| formula | space group | case | method | remark | result |
|---|---|---|---|---|---|
| V_O–La complex (2 La in place of 2 Hf adjacent to the vacancy) near the HfO2/In3GaZn2O8 interface (both amorphous) | - | 0.1 Å into the a-HfO2 from interface 1 | r2SCAN meta-GGA | one site in one model; a lower structure may be missing; not checked against measurements | passivation reaction energy (negative if exothermic) exchanging atoms with double hcp La and hcp Hf (Fermi level at mid-gap of amorphous In3GaZn2O8) 4.67 eV |
| the gas-phase oxidative addition Rh(acac)(CO) + SiH4 → RhH(SiH3)(acac)(CO) | - | acac: acetylacetonate | ωB97X-D3(BJ) | the bond is only partly broken in the product | ΔS_rxn at 298 K and 1 bar -141.5 J/(mol K); change in zero-point energy on reaction 8.6 kJ mol⁻¹ |
| Rh/Rh(111), single adatom at an A-type step with alternating Rh and Ni edge atoms | - | - | transition-state theory on PBEsol | the same calculation in r2SCAN+rVV10 missed its lab check on barriers; the added element's arrangement is assumed; the prefactor is assumed, and may be tenfold off | step-edge exchange rate per path for adatom descent at 25 °C 2.3e+08 s⁻¹; step-edge exchange rate per path for adatom descent at 100 °C 1.5e+09 s⁻¹; step-edge exchange rate per path for adatom descent at 250 °C 1.2e+10 s⁻¹; step-edge exchange rate per path for adatom descent at 400 °C 4e+10 s⁻¹ |
| SiO2 on Si(001) | - | Si dangling bond (backed by three Si, a model of the Pb1 centre) near the interface, 0.6 Å into the Si from interface 2, total charge 0, reaction: Si-H → bare Si + H in a nearby bond | HSE06 + transition-state theory with a kT/h prefactor | one path at one site in one model; this method missed its lab check | lg(k_f/s⁻¹), ZPE-corrected, at 125 °C -19.7; lg(k_f/s⁻¹), ZPE-corrected, at 400 °C -6.1; log10 of the backward rate constant in s⁻¹, including ZPE correction, at 125 °C 5.2; log10 of the backward rate constant in s⁻¹, including ZPE correction, at 400 °C 8.6 |
| OH-terminated amorphous HfO2 (6.7 OH nm⁻²) | - | reaction O-H* + SiMe3(OMe) → O-SiMe3* + MeOH (SiMe3(OMe) = methoxytrimethylsilane), supercell area 1.19 nm², p_gas = 10 Pa | transition-state theory on ωB97M-V//r2SCAN+rVV10 | r2SCAN+rVV10 missed its lab check on sticking probabilities; one patch of a glass that a learned potential made | log10 of the net rate per site in s⁻¹ at 150 °C, for this reaction in the absence of competing ones -1.6; log10 of the net rate per site in s⁻¹ at 250 °C, for this reaction in the absence of competing ones -1.0; log10 of the net rate per site in s⁻¹ at 350 °C, for this reaction in the absence of competing ones -1.3; log10 of the net rate per site in s⁻¹ at 450 °C, for this reaction in the absence of competing ones -1.5 |
| O-site vacancy in 1:5 Ga:Zn amorphous oxide (cation atomic ratio) | - | mean for oxygen sites bound to 5 Zn | r2SCAN meta-GGA | a learned potential made the glass; not checked against measurements | energy relative to the average O site, charge +2 -0.49 eV |
| a-In2O3 | - | In atom (bonded to 5 O at 2.05 to 2.23 Å), non-defective cell, melt-quench realization 2 | r2SCAN with semicore states | such values missed their lab check, which had only other elements; a learned potential made the glass | ¹¹⁵In NMR quadrupolar coupling parameter C_Q -146 MHz |
| unimolecular gas-phase decomposition of the rearranged CHFBr2 monocation to CHBr2 + F⁺ | - | - | ωB97M-V//ωB97X-D3(BJ) | not checked against measurements | ΔE of dissociation at 0 K 11.76 eV |
| IrOCp adsorbed on Ir(111) | - | - | RPBE//rev-vdW-DF2 | the same calculation in rev-vdW-DF2 missed its lab check | formation energy w.r.t. Ir(s) + CH4(g) + H2O(g) + H2(g) 7.54 eV |
| HfO2 (polar orthorhombic Pca2₁) doped with Al on 6.25% of the cation sublattice and charge-balanced by vacancies on 1.56% of O sites | - | in-plane cell vectors of the polar phase's (111) plane scaled by -1% biaxial strain, own orientation of lowest energy, one special quasi-random Hf30Al2O63 cell | r2SCAN+rVV10 | - | cell volume per cation 32.48 Å3; half the trace of the in-plane stress tensor (tensile positive) -3.8 GPa |
| Mo2N | I41/amd | oxygen atoms randomly occupying nitrogen lattice sites, 36% of N sites, equivalent to 12.0 per 100 total lattice sites | DFT (PBEsol) | the perfect host distorts too; even the perfect host changes shape in PBEsol, so it may not keep this structure; a cell changed shape, which a film might not allow | ρ 9.64 g/cm3; ΔV/V_0 vs. the defect-free crystal with equal site count (uncertainty ≥ 0.5 percentage points) -0.3 % |
| amorphous In-Ga-Zn-O (In:Ga:Zn = 1:3:2) | - | O atom (neighbours Ga at 1.90 Å (which has 5 O), Ga at 1.96 Å (5 O), Zn at 2.03 Å (4 O), Zn at 2.12 Å (5 O); 2.67 Å from the defect) at interstitial H (charge 0; as H on metal; nearest metals Zn at 1.6 Å, Ga at 2.5 Å, Zn at 2.8 Å, Ga at 3.0 Å and In at 3.2 Å) | HSE06 on r2SCAN geometries | a learned potential made the glass; the structure isn't a minimum in HSE06; this form is never the stable one in HSE06 | N_s↑ − N_s↓ in the atom's PAW sphere 0.004 electrons; p-orbital spin population in the atom's PAW sphere 0.081 electrons |
| gas-phase reaction [Al(SiMe3)3]2 → 2 Al(SiMe3)3 | - | - | ωB97M(2)//PBE0-D3(BJ) | not checked against measurements | enthalpy of dissociation at 298 K 118.6 kJ mol⁻¹ |
| gas-phase dissociation MoCl3(PMe3)⁺ → MoCl2(PMe3) + Cl⁺ | - | - | ωB97M-V//ωB97X-D3(BJ) | not checked against measurements | ΔE of dissociation at 0 K 9.92 eV |
| atomic F on O-precovered Mo(110) (10.7 O/nm²) | - | 1.12 nm² surface supercell | RPBE//rev-vdW-DF2 | the same calculation in rev-vdW-DF2 missed its lab check on clean surfaces; the layer has a lower arrangement that the search missed | E_ads (negative if bound) -4.40 eV; shift in adsorption energy vs. the clean surface (positive if weaker) 0.21 eV |
| single gas-phase pair of neutral Sc and Hf atoms | - | lowest-energy spin-unrestricted solution found | scalar-relativistic r2SCAN | - | twice the total spin projection (2S_z) at 2.2 Å 1 |
| amorphous Ga-Zn oxide (Ga:Zn = 1:2) | - | Zn atom (bonded to 4 O; 3.26 Å from the defect) at interstitial H (charge -1; as a hydroxyl; nearest metals Zn at 2.5 Å, Zn at 2.7 Å, Zn at 2.8 Å, Ga at 2.9 Å and Ga at 3.0 Å) | r2SCAN meta-GGA | such values missed their lab check; a learned potential made the glass; it may ionize in a larger cell; metals trap two of the electrons, and in HSE06 such forms are almost never as stable as charge +1 | ⁶⁷Zn NMR quadrupolar coupling parameter C_Q 23.2 MHz; asymmetry η_Q of the quadrupole coupling tensor 0.75 |
| 3C-SiC | - | missing Si atom, lowest-energy configuration for each charge state | HSE06 hybrid DFT | the same atoms are lower as another defect; a charge isn't stable at this strain; not checked against measurements | change in defect formation energy at +2% biaxial strain in the (001) plane, most favorable orientation, charge state +1, Fermi level at the VBM -70 meV |
| Si(100)-(2×1) with one Cl on each dimer atom and adsorbed CO | - | molecularly adsorbed at 0.85 per nm² | HSE06-D3//r2SCAN+rVV10 | not checked against measurements | adsorption energy E_ads (negative = exothermic) -0.12 eV |
| amorphous Al2O3 with 7.2 OH per nm² | - | reaction [C11H19O2]* + Mo(CO)6 → [C11H19O2]Mo(CO)5* + CO at a full inhibitor layer of 2,2,6,6-tetramethyl-3,5-heptanedione (enol) (bound by Hthd + OH* → C11H19O2* + H2O; 1.8 per nm²), 1.11 nm² cell, gas at 10 Pa | transition-state theory on r2SCAN+rVV10 | not checked against measurements; one patch of a glass that a learned potential made; the slab has a lower form; with estimated vibrations | log10 of the net rate per site in s⁻¹ at 150 °C, for this reaction in the absence of competing ones -20.0; log10 of the net rate per site in s⁻¹ at 250 °C, for this reaction in the absence of competing ones -16.3; log10 of the net rate per site in s⁻¹ at 350 °C, for this reaction in the absence of competing ones -13.7 |
| SiHF* -> SiH* + F* on IrSi(011) with Si termination, in the b < a < c setting | - | - | r2SCAN+rVV10//rev-vdW-DF2 | the same calculation in rev-vdW-DF2 missed its lab check | activation energy from the adsorbed reactant 0.45 eV |
| amorphous In-Ga-Zn-O (In:Ga:Zn = 5:1:3) | - | O atom (bonded to 3 In; 3.22 Å from the defect) at interstitial H (charge -1; as a hydroxyl; nearest metals Ga at 2.4 Å, In at 2.4 Å, In at 2.7 Å, Ga at 2.9 Å and In at 2.9 Å) | r2SCAN meta-GGA | not checked against measurements; a learned potential made the glass; the structure isn't a minimum in HSE06; metals trap two of the electrons, and in HSE06 such forms are almost never as stable as charge +1; includes a lasting rearrangement of the glass; without the cell's charged background, about 0.2 eV higher per unit of positive charge; with the core hole its sign may differ | O 1s binding energy shift in the initial-state approximation, relative to the O mean in the pristine film -0.20 eV; initial-state O 1s core-level binding energy shift relative to the same atom in the defect-free structure 0.13 eV |
| GaN | - | Ga-site Cr, charge 0, spin 3/2, about C1 symmetry, nucleus: Ga with 4 N at 1.95 Å, 3.2 Å from the atom with the most spin | DD-PBE0 on HSE06 geometries | the isotropic part lacks core polarization | ⁶⁹Ga isotropic hyperfine coupling 27.6 MHz; ⁶⁹Ga anisotropic hyperfine parameter b (A∥ = a + 2b) 1.29 MHz |
| single gas-phase pair of neutral Si and Br atoms | - | positive sign corresponds to δ+ on Br, lowest electronic state obtained | scalar-relativistic r2SCAN | - | dipole moment at R = 1.8 Å 1.67 D; dipole moment at R = 2 Å 0.67 D |
| Gd-doped wurtzite GaN with Gd on 33.3% of cation sites | - | film orientation (0001), -1% biaxial strain, Ga32Gd16N48 simulation cell, one quasi-random structure | DFT-LDA | not checked against measurements | static relative permittivity ε_r normal to c at constant strain 12.18; clamped static relative permittivity along the c axis 14.59 |
| [SbF3(OH)]⁻ + H2O = [SbF3(OH)2]²⁻ + H⁺ (aqueous) | - | - | LC-ωPBE-D3(BJ)/SMD//B3LYP-D4 with no outer waters and a literature proton hydration energy | the same calculation in ωB97M-V/SMD missed its lab check; the method's mean absolute error on like measurements is 4.1 log units | −log₁₀ K_a (T = 25 °C) 21.7 |
| the aqueous cleavage of the Si-O bond of SiF3-OSi(NH2)3 (a cluster model of silicon oxynitride) by HF with H3O⁺ | - | 3 further explicit waters, etchant at 1 mol/L, its parts already together, associative path | r2SCAN-D4/SMD//B3LYP-D4 | this method missed its lab check | ΔG of the reactant complex vs. separated reactants (25 °C) -20.1 kJ mol⁻¹; ΔG‡(TS1) vs. separated reactants (Si–F formation + H transfer, 25 °C) -17.9 kJ mol⁻¹; Gibbs energy change from the separated reactants to the first intermediate (adduct) at 25 °C -63.7 kJ mol⁻¹; free energy of the second transition state (formation of the Si–O bond) relative to the isolated reactants at 25 °C -39.1 kJ mol⁻¹; G_rel of intermediate 2 (adduct, 25 °C, reference: reactants at infinite separation) -72.4 kJ mol⁻¹; relative Gibbs energy of intermediate 3 (adduct, 25 °C, separated reactants = 0) -47.0 kJ mol⁻¹ |
| CH3NHCHCH2* → CH3NHCCH2* + H* on Ni(111) | - | - | harmonic transition-state theory on rev-vdW-DF2 | this method missed its lab check on barriers | log10 of the forward rate constant in s⁻¹ at 200 °C 8.0; log10 of the forward rate constant in s⁻¹ at 300 °C 8.9; log10 of the forward rate constant in s⁻¹ at 400 °C 9.5; log10 of the reverse rate coefficient in s⁻¹ per surface site at 300 °C, for unit coverages of the reacting species 8.1; log10 of the reaction probability per gas-surface collision at 300 °C 0.0 |
| amorphous In-Ga oxide (In:Ga = 1:5) | - | O atom (bonded to 3 Ga; 3.74 Å from the defect) at an O vacancy holding one H (charge +1; as H on metal; the missing O was bonded to 3 Ga; nearest metals Ga at 1.8 Å, Ga at 1.8 Å, Ga at 2.2 Å, Ga at 3.5 Å and Ga at 3.9 Å) | HSE06 on r2SCAN geometries | such values missed their lab check; a learned potential made the glass | ¹⁷O NMR quadrupolar coupling parameter C_Q 5.02 MHz |
| Cu2O(100) with 5.6 bridging OH per nm² (a model of copper's native oxide) | - | tricarbonyl(trimethylenemethane)ruthenium adsorbed on a full inhibitor layer of butanethiol (bound by BuSH + OH* → C4H9S* + H2O; 5.6 per nm²), 1.43 nm² cell | r2SCAN+rVV10 | not checked against measurements | molecular adsorption energy, E(surface + molecule) − E(surface) − E(molecule) -0.38 eV |
| bilayer of MoSSe (S-Mo-Se from the bottom) on MoSe2 in AbA AbA stacking | - | registry given bottom first, anions in caps, strained to a shared lattice constant a | optB86b-vdW | not checked against measurements | electrostatic potential difference (vacuum above minus vacuum below) 673.4 mV |
| the gas-phase dissociative ionization e⁻ + Zr(SiMe3)Cl3 → ZrCl3 + SiMe3⁺ + 2 e⁻ | - | - | ωB97M-V//ωB97X-D3(BJ) | not checked against measurements | thermochemical threshold E_th(0 K) 8.48 eV |